DFT results

compound  system  method  remark  W off-site displacement Δr [angstrom]
diamond (C)  W_C, charge state -1, 1 unpaired electron  r²SCAN  rough, as its electronic state depends on the k-points  0.01